First-principles data

MoSeTe in #44, freestanding sheet, thickness of 2 layers by r²SCAN+rVV10 => valence band maximum below the vacuum level 5.16 eV
Pd2GeO6, neutral O vacancy (next to 2 Ge and 1 Pd) in a sheet, 27-atom cell by DFT (PBEsol) (remark: doubtful) => valence band maximum below the vacuum level 6.63 eV